Relaxed structures from a DFT study of interstitial H near the interface of SiO2 on the polar faces of Al0.25Ga0.75N

They can include metastable forms and reference structures, such as a clean host or a free molecule. Learned potentials proposed many of the starting structures, and made any amorphous part.

A periodic cell (Al20Ga59H7N75O73Si33, net moment 1 μB), relaxed in r2SCAN:
267
Lattice="11.4786 0 0 -0.4415 11.4701 0 0.8757 -0.6175 24.9292" pbc="T T T"
N 2.262 8.856 0.429
N 8.461 7.2 0.493
N 4.598 11.076 0.555
N 9.371 4.172 0.663
N 6.214 4.913 0.72
N 3.272 5.735 0.69
N 0.127 6.455 0.683
N 5.398 7.954 0.656
N 7.196 1.922 0.842
N 1.007 3.407 0.829
N 10.72 9.576 0.831
N 7.756 10.346 0.815
N 1.836 0.42 0.868
N 10.345 1.149 0.912
N 4.106 2.717 0.938
Ga 8.001 5.422 1.237
Ga 1.892 7.042 1.237
Ga 10.264 7.725 1.215
Ga 4.067 9.316 1.186
Ga 6.761 0.103 1.32
Ga 3.716 0.863 1.271
Ga 11.124 4.709 1.316
Al 4.995 6.195 1.349
Ga 7.188 8.54 1.291
Al 1.017 10.074 1.276
Al 0.562 1.673 1.447
Ga 8.982 2.407 1.386
Ga 2.759 3.995 1.401
Al 9.454 10.872 1.417
Ga 5.885 3.19 1.479
N 8.009 5.463 3.223
N 1.953 7.026 3.224
N 10.249 7.734 3.192
N 7.136 8.504 3.235
N 4.087 9.241 3.19
N 1.077 9.996 3.188
N 6.751 0.109 3.271
N 3.704 0.871 3.253
N 0.602 1.667 3.31
N 8.947 2.423 3.331
N 2.787 4.016 3.335
N 11.145 4.703 3.262
N 4.99 6.235 3.252
N 9.417 10.815 3.29
N 5.89 3.225 3.39
Ga 1.931 0.349 3.848
Ga 0.146 6.496 3.839
Al 5.404 8.004 3.844
Al 2.367 8.771 3.849
Ga 10.752 9.516 3.835
Ga 10.298 1.145 3.906
Ga 4.104 2.67 3.916
Ga 1.014 3.46 3.928
Ga 9.367 4.228 3.903
Al 6.297 4.991 3.909
Al 3.247 5.764 3.881
Ga 8.486 7.236 3.867
Ga 7.63 10.293 3.891
Ga 4.551 11.037 3.885
Ga 7.182 1.889 3.951
N 1.923 0.362 5.798
N 10.297 1.138 5.845
N 6.309 4.982 5.808
N 3.228 5.77 5.782
N 0.175 6.464 5.81
N 8.494 7.253 5.819
N 5.405 8.039 5.756
N 2.398 8.746 5.772
N 10.745 9.524 5.782
N 7.595 10.325 5.846
N 4.584 11.021 5.848
N 7.167 1.852 5.889
N 4.106 2.665 5.853
N 0.988 3.473 5.865
N 9.422 4.233 5.851
Ga 3.701 0.859 6.446
Ga 0.6 1.65 6.428
Ga 8.95 2.423 6.433
Ga 2.792 3.977 6.435
Al 11.162 4.721 6.424
Al 1.919 6.989 6.383
Ga 10.279 7.737 6.403
Al 4.137 9.271 6.425
Ga 1.044 10.034 6.382
Ga 9.396 10.801 6.401
Al 6.74 0.099 6.474
Ga 5.877 3.199 6.495
Ga 8.059 5.475 6.511
Ga 5.001 6.264 6.493
Ga 7.161 8.522 6.481
N 11.158 4.7 8.312
N 1.929 6.958 8.281
N 10.249 7.745 8.341
N 4.186 9.241 8.333
N 1.053 10.083 8.339
N 9.4 10.796 8.34
N 6.735 0.111 8.369
N 3.673 0.898 8.388
N 0.636 1.623 8.395
N 8.949 2.409 8.356
N 2.842 3.938 8.377
N 7.137 8.497 8.45
N 5.851 3.23 8.456
N 8.024 5.446 8.472
N 5.064 6.26 8.488
Ga 2.397 8.755 8.843
Al 1.96 0.367 8.911
Ga 10.275 1.13 8.89
Ga 1.053 3.477 8.94
Ga 0.124 6.493 8.915
Ga 10.731 9.518 8.915
Ga 7.186 1.899 9.031
Al 4.111 2.659 8.995
Ga 9.402 4.173 9.029
Ga 3.284 5.71 9.039
Ga 7.624 10.3 9.011
Al 6.308 4.957 9.148
Ga 8.499 7.244 9.1
Al 5.43 8.023 9.149
Ga 4.532 11.053 9.069
N 1.871 0.361 10.818
N 10.328 1.164 10.831
N 4.085 2.678 10.835
N 0.172 6.516 10.841
N 2.36 8.722 10.779
N 1.032 3.4 10.902
N 10.758 9.512 10.868
N 7.707 10.324 10.946
N 7.266 1.88 10.972
N 9.441 4.08 10.959
N 3.221 5.762 11.029
N 8.534 7.238 11.048
N 4.494 11.004 11.022
Al 0.597 1.636 11.064
N 6.321 4.94 11.115
N 5.385 8.079 11.124
Al 1.891 6.998 11.226
Ga 1.064 10.035 11.166
Ga 9.492 10.841 11.388
Ga 11.209 4.711 11.491
Ga 6.738 0.098 11.587
Al 9.009 2.327 11.57
Ga 5.837 3.077 11.586
Ga 2.803 3.902 11.66
Ga 8.162 5.406 11.686
Ga 10.325 7.744 11.683
Ga 7.241 8.567 11.73
Al 3.965 9.286 11.698
Ga 3.72 0.954 11.781
Ga 4.997 6.252 11.836
O 5.374 2.088 13.104
O 10.774 -0.31 13.206
O 9.212 1.812 13.23
H 2.749 3.875 13.183
O 11.435 5.182 13.225
H 10.57 7.971 13.192
O 2.975 9.077 13.196
O 6.261 11.137 13.327
O 8.744 5.254 13.395
O 7.628 8.891 13.506
O 4.992 6.24 13.678
H 10.508 10.331 13.683
Si 9.855 0.761 14.234
Si 10.147 5.212 14.184
Si 7.16 10.224 14.29
Si 5.375 2.32 14.7
O 8.877 -0.349 14.848
Si 3 9.18 14.826
O 6.518 3.468 14.901
O 3.885 2.782 15.131
O 10.257 3.889 15.116
O 3.729 10.591 15.079
Si 4.354 6.393 15.156
O 10.193 6.479 15.222
O 10.918 1.391 15.262
O 3.123 5.313 15.309
O 3.753 7.879 15.376
O 5.785 1.068 15.647
O 1.309 3.27 15.595
O 6.249 9.989 15.608
O 1.607 9.263 15.682
Si 2.835 3.795 15.812
Si 11.243 2.885 15.879
O 7.944 5.418 16.038
Si 5.016 10.983 15.959
Si 7.3 3.928 16.225
O 5.359 6.257 16.448
Si 9.06 6.571 16.36
O 8.588 8.13 16.516
O 8.35 2.803 16.724
O 10.784 9.627 16.669
Si 0.849 9.324 17.12
O 3.099 3.75 17.391
O 6.2 4.021 17.421
Si 9.345 9.299 17.357
O 10.829 2.881 17.46
O 4.615 10.694 17.481
O 8.417 10.601 17.626
Si 5.785 5.531 17.845
O 9.643 6.166 17.818
Si 9.301 2.796 18.048
O 0.976 7.932 17.978
O 1.378 10.523 18.119
O 7.098 6.098 18.656
Si 3.168 4.575 18.761
O 4.52 5.475 18.844
O 9.75 8.797 18.848
O 9.091 1.435 18.875
O 1.895 5.563 18.865
Si 5.315 -0.363 19.008
Si 8.433 -0.034 18.971
O 8.869 4.029 19.022
Si 8.642 5.641 18.984
O 6.856 0.055 19.154
O 4.459 0.984 19.27
Si 1.435 7.053 19.277
Si 1.605 -0.431 19.663
O 3.203 3.425 19.879
O 4.466 9.8 19.893
O 2.006 1.111 19.956
O 2.715 7.774 19.954
O 11.095 10.81 20.042
Si 3.443 1.863 20.172
Si 9.89 9.748 20.158
O 8.562 10.65 20.277
O 9.089 6.31 20.377
O 11.717 6.835 20.373
Si 3.252 9.102 20.704
O 2.033 10.167 20.713
Si 10.308 7.064 21.123
O 10.101 8.659 21.313
O 4.143 1.921 21.629
O 5.758 -0.19 22.055
O 3.597 8.695 22.244
Si 5.176 1.19 22.615
O 10.184 6.478 22.665
O 6.138 8.663 23.116
O 5.34 4.234 23.183
O 1.519 7.324 23.23
O 8.76 4.109 23.347
O 11.482 4.242 23.264
O 2.734 4.736 23.314
O 10.16 1.915 23.367
O 6.38 1.972 23.376
O 7.401 6.282 23.376
O 8.178 -0.539 23.537
O 1.536 0.903 23.486
O 4.667 6.64 23.515
Si 2.651 8.399 23.543
O 8.723 8.354 23.537
Ga 5.991 10.402 23.479
O 10.317 10.371 23.587
Ga 6.995 3.748 23.704
Ga 1.154 5.579 23.654
Si 8.955 6.774 23.686
O 1.937 9.875 23.661
O 4.123 0.602 23.782
Si 10.184 3.463 23.773
Si 4.187 5.106 23.813
Si 6.141 7.263 23.804
Ga 11.265 0.61 23.86
Si 2.677 -0.055 24.041
Si 8.842 9.883 23.971
H 8.039 1.279 24.746
H 1.908 2.773 24.732
H 11.547 9.052 24.738
H 5.094 2.152 24.855

A periodic cell (Al20Ga59H7N75O73Si33, charge -1), relaxed in r2SCAN:
267
Lattice="11.4786 0 0 -0.4415 11.4701 0 0.8757 -0.6175 24.9292" pbc="T T T"
N 2.297 8.828 0.43
N 8.491 7.165 0.474
N 4.622 11.051 0.565
N 9.403 4.143 0.662
N 6.242 4.88 0.729
N 3.298 5.703 0.699
N 0.161 6.43 0.684
N 5.42 7.92 0.664
N 1.036 3.379 0.831
N 10.75 9.547 0.829
N 7.78 10.318 0.827
N 1.874 0.401 0.857
N 10.373 1.122 0.913
N 7.224 1.892 0.852
N 4.134 2.683 0.938
Ga 8.032 5.391 1.242
Ga 10.292 7.695 1.22
Ga 4.094 9.288 1.201
Ga 6.787 0.073 1.34
Ga 3.744 0.835 1.295
Ga 11.155 4.683 1.325
Ga 1.922 7.015 1.253
Ga 7.217 8.505 1.292
Al 1.049 10.05 1.27
Al 0.592 1.643 1.448
Ga 9.012 2.38 1.395
Ga 2.788 3.96 1.415
Al 5.022 6.16 1.363
Al 9.484 10.842 1.421
Ga 5.91 3.157 1.492
N 8.037 5.423 3.225
N 1.98 6.987 3.236
N 10.279 7.695 3.193
N 7.163 8.463 3.235
N 4.113 9.205 3.199
N 1.108 9.961 3.181
N 6.776 0.07 3.285
N 3.732 0.836 3.265
N 0.63 1.626 3.305
N 8.976 2.386 3.333
N 2.813 3.974 3.345
N 11.173 4.664 3.265
N 5.013 6.195 3.261
N 9.448 10.775 3.289
N 5.912 3.186 3.401
Ga 10.786 9.478 3.845
Ga 1.956 0.31 3.862
Ga 10.328 1.104 3.919
Ga 4.127 2.63 3.945
Ga 1.037 3.414 3.941
Ga 9.397 4.187 3.921
Al 6.325 4.953 3.92
Al 3.271 5.721 3.901
Ga 0.17 6.453 3.861
Ga 8.517 7.196 3.876
Al 5.429 7.965 3.853
Al 2.391 8.735 3.864
Ga 7.663 10.253 3.901
Ga 4.575 11 3.908
Ga 7.214 1.854 3.962
N 1.95 0.317 5.798
N 10.326 1.087 5.844
N 6.337 4.941 5.814
N 3.248 5.717 5.8
N 0.199 6.407 5.826
N 8.526 7.206 5.819
N 5.423 7.992 5.759
N 2.422 8.7 5.782
N 10.784 9.477 5.784
N 7.625 10.278 5.848
N 7.198 1.811 5.891
N 4.123 2.617 5.883
N 1.006 3.413 5.866
N 9.451 4.183 5.863
N 4.603 10.979 5.868
Al 1.94 6.943 6.404
Ga 10.309 7.697 6.426
Al 4.157 9.222 6.442
Ga 1.077 10.001 6.415
Ga 9.436 10.751 6.426
Al 6.771 0.059 6.474
Ga 3.706 0.808 6.486
Ga 0.624 1.59 6.467
Ga 8.988 2.366 6.462
Ga 5.907 3.155 6.501
Ga 2.788 3.923 6.468
Al 11.192 4.654 6.457
Ga 8.092 5.43 6.529
Ga 5.023 6.216 6.507
Ga 7.187 8.47 6.482
N 11.194 4.603 8.339
N 1.946 6.909 8.296
N 9.447 10.724 8.344
N 6.765 0.076 8.358
N 3.682 0.843 8.445
N 0.661 1.533 8.398
N 8.986 2.341 8.373
N 2.818 3.87 8.404
N 10.284 7.697 8.353
N 7.149 8.429 8.431
N 4.208 9.191 8.351
N 1.108 10.057 8.355
N 5.875 3.187 8.453
N 8.052 5.399 8.481
N 5.077 6.206 8.499
Ga 0.13 6.407 8.921
Ga 2.402 8.713 8.881
Al 1.951 0.321 9.041
Ga 10.321 1.051 8.983
Ga 7.225 1.86 9.047
Al 4.129 2.633 8.963
Ga 3.291 5.64 9.037
Ga 10.81 9.474 8.971
Ga 7.662 10.237 8.983
Ga 4.586 10.998 9.037
Ga 1.036 3.327 9.075
Ga 9.428 4.109 9.052
Ga 8.527 7.209 9.113
Al 6.336 4.909 9.152
Al 5.451 7.971 9.162
N 4.098 2.667 10.806
N 0.178 6.408 10.833
N 2.4 8.617 10.799
N 10.314 1.051 10.864
N 10.905 9.458 10.87
N 7.676 10.242 10.864
N 1.966 0.323 10.998
N 7.272 1.862 10.987
N 0.999 3.227 11.03
N 9.443 4.036 10.968
N 3.228 5.668 11.024
N 4.548 10.972 11.041
N 6.332 4.891 11.111
N 8.553 7.22 11.058
Al 1.891 6.896 11.156
N 5.376 8.042 11.153
Ga 3.774 0.922 11.447
Ga 11.213 4.617 11.542
Ga 1.172 9.955 11.509
Ga 9.491 10.706 11.497
Ga 6.845 0.053 11.573
Al 9.048 2.27 11.612
Ga 5.848 3.033 11.611
Al 3.95 9.268 11.639
Al 0.508 1.438 11.657
Ga 2.758 3.838 11.679
Ga 8.186 5.377 11.674
Ga 10.38 7.726 11.675
Ga 5.005 6.191 11.811
Ga 7.266 8.56 11.764
H 9.596 10.289 12.939
O 5.159 2.055 13.1
O 2.591 9.628 13.055
H 2.815 3.797 13.201
H 10.66 7.862 13.177
O 7.035 -0.028 13.345
O 11.636 0.831 13.271
O 9.316 2.015 13.305
O 11.412 5.167 13.262
O 8.717 5.288 13.396
O 7.522 8.975 13.538
O 5.024 6.107 13.65
Si 10.252 1.003 14.167
Si 10.113 5.306 14.195
Si 7.472 10.441 14.251
O 9.334 -0.287 14.665
Si 5.269 2.396 14.687
O 3.523 7.905 14.749
Si 2.938 9.394 14.669
O 6.428 3.553 14.805
O 4.067 10.512 14.854
Si 4.244 6.476 15.01
O 3.79 2.866 15.164
O 10.119 6.644 15.157
O 10.188 4.108 15.27
O 3.047 5.4 15.291
O 10.794 1.604 15.579
O 6.596 10.33 15.638
O 5.702 1.189 15.67
O 1.217 3.453 15.742
O 1.788 9.534 15.794
Si 2.763 3.904 15.851
O 7.791 5.669 15.922
Si 5.187 11.06 15.884
Si 11.144 3.097 16.058
Si 7.179 4.155 16.107
Si 8.98 6.753 16.284
O 5.137 6.631 16.392
O 8.622 8.339 16.498
O 8.202 3.08 16.748
O 10.89 9.75 16.67
O 6.008 4.325 17.227
Si 0.926 9.453 17.169
Si 9.427 9.488 17.321
O 3.087 3.884 17.418
O 4.636 10.684 17.357
O 10.681 3.195 17.632
O 8.555 10.826 17.598
Si 5.643 5.82 17.727
O 9.505 6.278 17.75
O 1.034 7.999 17.926
Si 9.121 3.045 18.09
O 1.423 10.591 18.245
O 6.962 6.367 18.541
Si 3.164 4.694 18.787
O 4.44 5.7 18.8
O 9.806 8.983 18.829
Si 5.298 -0.353 18.893
Si 8.43 0.121 18.924
O 8.898 1.659 18.881
Si 8.475 5.857 18.929
O 1.849 5.621 18.967
O 6.845 0.026 19.065
O 8.615 4.245 19.077
O 4.455 1.011 19.154
Si 1.384 7.138 19.275
Si 1.644 -0.317 19.766
O 4.424 9.839 19.814
O 3.339 3.516 19.873
O 2.057 1.234 19.992
O 2.619 7.887 19.998
Si 3.531 1.933 20.122
Si 9.894 9.906 20.163
O 8.589 10.844 20.243
O 11.139 10.934 20.162
O 8.935 6.554 20.307
O 11.599 6.964 20.295
Si 3.251 9.184 20.721
O 2.095 10.315 20.828
Si 10.205 7.196 21.069
O 10.023 8.79 21.312
O 4.284 1.931 21.553
O 5.8 -0.228 22.058
O 3.64 8.714 22.237
Si 5.232 1.168 22.591
O 10.135 6.505 22.57
O 6.147 8.637 23.136
O 5.364 4.201 23.203
O 1.575 7.299 23.211
O 11.48 4.275 23.256
O 2.759 4.691 23.324
O 6.431 1.941 23.373
O 10.207 1.909 23.354
O 8.785 4.099 23.355
O 7.405 6.253 23.374
O 8.204 -0.562 23.545
O 1.555 0.873 23.482
O 4.676 6.612 23.517
Si 2.701 8.379 23.539
Ga 6.015 10.378 23.497
O 8.721 8.331 23.559
O 10.338 10.345 23.609
O 4.137 0.611 23.733
Ga 7.024 3.719 23.715
Ga 1.195 5.564 23.66
Si 8.961 6.747 23.667
O 1.973 9.848 23.676
Si 10.212 3.454 23.774
Si 4.209 5.073 23.827
Si 6.151 7.234 23.816
Ga 11.287 0.588 23.865
Si 2.711 -0.072 24.029
Si 8.863 9.858 23.987
H 1.943 2.749 24.735
H 11.574 9.023 24.737
H 8.061 1.247 24.756
H 5.114 2.112 24.855

A periodic cell (Al20Ga59H7N75O73Si33, net moment 1 μB), relaxed in r2SCAN:
267
Lattice="11.4786 0 0 -0.4415 11.4701 0 0.8757 -0.6175 24.9292" pbc="T T T"
N 8.518 7.158 0.494
N 2.334 8.823 0.456
N 4.656 11.057 0.583
N 9.443 4.143 0.679
N 6.271 4.881 0.746
N 3.328 5.703 0.725
N 0.196 6.431 0.71
N 5.444 7.926 0.691
N 1.073 3.383 0.848
N 10.788 9.55 0.846
N 1.92 0.411 0.87
N 10.413 1.119 0.924
N 7.264 1.895 0.862
N 4.17 2.681 0.945
N 7.818 10.326 0.855
Ga 10.328 7.698 1.232
Ga 4.127 9.297 1.222
Ga 3.783 0.837 1.316
Ga 11.193 4.685 1.343
Ga 8.066 5.386 1.252
Ga 1.957 7.02 1.275
Ga 7.25 8.509 1.305
Al 1.089 10.057 1.276
Ga 6.823 0.079 1.351
Ga 9.055 2.38 1.403
Ga 2.826 3.959 1.429
Al 5.055 6.163 1.379
Al 9.526 10.845 1.439
Al 0.632 1.646 1.458
Ga 5.946 3.157 1.496
N 8.089 5.431 3.238
N 10.331 7.709 3.211
N 4.159 9.219 3.225
N 1.156 9.973 3.197
N 6.823 0.08 3.302
N 3.778 0.844 3.289
N 0.679 1.635 3.321
N 9.029 2.395 3.346
N 11.224 4.677 3.288
N 5.058 6.207 3.281
N 2.026 7.004 3.26
N 7.212 8.472 3.255
N 9.503 10.785 3.311
N 5.959 3.193 3.408
N 2.86 3.985 3.363
Ga 2.001 0.317 3.877
Ga 10.381 1.115 3.932
Ga 9.448 4.197 3.93
Al 6.376 4.962 3.916
Al 3.314 5.737 3.911
Ga 0.221 6.468 3.878
Ga 8.572 7.205 3.881
Al 5.476 7.979 3.865
Al 2.438 8.752 3.885
Ga 10.841 9.49 3.863
Ga 7.718 10.266 3.904
Ga 4.625 11.01 3.924
Ga 7.266 1.866 3.962
Ga 4.175 2.643 3.95
Ga 1.084 3.423 3.953
N 2.004 0.328 5.823
N 6.399 4.955 5.811
N 3.295 5.744 5.815
N 8.601 7.222 5.83
N 5.481 8.015 5.78
N 2.479 8.729 5.815
N 10.852 9.498 5.813
N 10.391 1.105 5.865
N 7.263 1.831 5.896
N 4.18 2.638 5.892
N 1.061 3.431 5.886
N 9.516 4.201 5.878
N 0.265 6.434 5.854
N 7.696 10.301 5.857
N 4.664 10.994 5.895
Al 2 6.979 6.432
Ga 9.507 10.771 6.44
Al 6.841 0.079 6.466
Ga 3.76 0.829 6.482
Ga 0.689 1.609 6.483
Ga 9.053 2.385 6.462
Ga 5.969 3.171 6.487
Ga 2.845 3.948 6.464
Al 11.256 4.685 6.468
Ga 8.153 5.447 6.519
Ga 5.081 6.223 6.483
Ga 10.38 7.722 6.452
Ga 7.263 8.491 6.459
Al 4.211 9.241 6.465
Ga 1.136 10.02 6.464
N 2.021 6.971 8.344
N 6.851 0.104 8.356
N 3.743 0.873 8.442
N 0.742 1.561 8.429
N 9.06 2.368 8.383
N 5.944 3.203 8.444
N 2.882 3.912 8.402
N 11.269 4.656 8.359
N 10.373 7.737 8.391
N 7.252 8.456 8.406
N 4.272 9.212 8.409
N 1.173 10.083 8.431
N 9.528 10.757 8.369
N 8.118 5.419 8.477
N 5.145 6.208 8.469
Al 4.191 2.664 8.938
Ga 10.398 1.084 8.985
Ga 7.294 1.892 9.03
Ga 9.502 4.142 9.037
Ga 3.354 5.681 9.034
Ga 0.217 6.453 8.969
Ga 2.458 8.755 8.972
Ga 7.744 10.262 8.972
Ga 4.662 11.065 8.996
Al 2.036 0.352 9.089
Ga 1.107 3.373 9.059
Al 6.399 4.923 9.128
Ga 8.617 7.222 9.092
Al 5.572 7.95 9.071
Ga 10.867 9.514 9.051
N 4.16 2.703 10.769
N 10.407 1.117 10.882
N 0.284 6.475 10.895
N 7.753 10.261 10.865
N 7.338 1.895 10.99
N 1.071 3.292 11.026
N 9.518 4.074 10.955
N 3.301 5.715 11.011
N 8.647 7.219 11.034
N 5.549 7.988 11.034
N 2.523 8.704 10.994
N 10.944 9.517 10.978
N 4.645 11.03 11.004
N 2.054 0.376 11.066
N 6.385 4.901 11.098
Al 1.996 6.954 11.276
Al 4.256 9.258 11.299
Ga 6.929 0.082 11.546
Ga 3.883 0.986 11.55
Ga 11.278 4.672 11.547
Al 0.61 1.52 11.558
Al 9.111 2.322 11.576
Ga 5.89 3.05 11.571
Ga 2.844 3.882 11.644
Ga 8.234 5.391 11.636
Ga 9.529 10.766 11.584
Ga 10.439 7.747 11.724
Ga 7.375 8.541 11.692
Ga 1.204 10.01 11.686
Ga 5.064 6.192 11.791
O 5.023 1.937 13.027
H 2.895 3.831 13.164
H 10.591 7.852 13.242
O 7.01 -0.043 13.324
O 11.679 0.845 13.325
O 9.351 2.002 13.276
O 11.379 5.139 13.294
O 8.669 5.229 13.372
O 7.526 8.927 13.477
O 1.629 9.914 13.488
O 4.939 6.177 13.623
H 0.877 0.313 13.784
Si 10.107 0.953 14.203
Si 10.052 5.259 14.19
Si 7.384 10.362 14.207
O 3.12 7.834 14.419
Si 5.111 2.304 14.629
O 8.87 11.05 14.559
O 6.286 3.454 14.7
Si 2.593 9.363 14.669
O 3.925 10.307 14.674
Si 4.01 6.524 14.896
O 3.645 2.806 15.116
O 10.075 4.023 15.225
O 2.909 5.348 15.188
O 10.037 6.58 15.161
O 5.497 1.049 15.557
O 10.692 1.521 15.59
O 6.46 10.248 15.554
O 1.088 3.37 15.718
Si 2.632 3.871 15.804
O 7.635 5.693 15.803
Si 4.996 10.91 15.755
Si 6.995 4.186 15.98
Si 11.014 3.048 16.065
O 1.875 9.44 16.098
Si 8.852 6.731 16.235
O 4.854 6.767 16.309
O 8.559 8.33 16.455
O 8 3.128 16.676
O 10.855 9.699 16.652
O 5.762 4.42 17.012
O 4.441 10.572 17.235
Si 0.834 9.378 17.315
Si 9.376 9.467 17.289
O 2.925 3.894 17.37
O 8.498 10.815 17.506
O 10.479 3.154 17.607
Si 5.431 5.896 17.599
O 9.323 6.226 17.705
Si 8.896 3.043 18.034
O 0.881 7.906 18.016
O 6.778 6.381 18.417
O 1.255 10.527 18.397
O 4.278 5.712 18.715
Si 5.139 -0.458 18.774
Si 8.281 0.071 18.818
O 8.639 1.64 18.774
Si 3.046 4.653 18.768
O 9.75 9.013 18.811
O 6.705 -0.141 18.898
Si 8.268 5.846 18.877
O 8.383 4.229 19.029
O 4.337 0.928 19.061
O 1.717 5.533 19.056
Si 1.251 7.054 19.354
O 4.26 9.773 19.743
O 3.306 3.443 19.798
Si 1.53 -0.357 19.911
O 2.006 1.182 20.091
Si 3.496 1.866 20.094
O 2.478 7.816 20.073
Si 9.764 9.911 20.171
O 8.461 10.854 20.156
O 8.748 6.538 20.252
O 11.433 6.909 20.321
O 11.02 10.922 20.32
Si 3.152 9.124 20.739
O 2.002 10.252 20.931
Si 10.02 7.163 21.041
O 9.806 8.755 21.287
O 4.341 1.892 21.471
O 5.822 -0.256 22.051
O 3.639 8.673 22.23
O 10.02 6.465 22.527
Si 5.263 1.155 22.558
O 5.374 4.189 23.226
O 6.141 8.634 23.159
O 6.458 1.933 23.342
O 11.481 4.308 23.265
O 1.581 7.301 23.252
O 10.249 1.91 23.37
O 8.8 4.086 23.387
O 2.776 4.676 23.352
O 7.386 6.237 23.41
O 1.581 0.857 23.491
O 4.675 6.609 23.546
Ga 6.041 10.38 23.505
O 8.232 -0.572 23.561
O 8.713 8.316 23.62
Si 2.732 8.363 23.561
O 10.364 10.326 23.615
O 4.161 0.634 23.71
Ga 7.038 3.706 23.722
Ga 1.221 5.562 23.684
Si 8.939 6.728 23.696
O 2.029 9.841 23.716
Si 10.239 3.455 23.79
Si 6.149 7.236 23.845
Ga 11.315 0.572 23.871
Si 4.225 5.064 23.853
Si 2.752 -0.07 24.037
Si 8.889 9.849 24.011
H 8.105 1.247 24.766
H 1.981 2.756 24.752
H 11.61 9.025 24.754
H 5.138 2.099 24.86
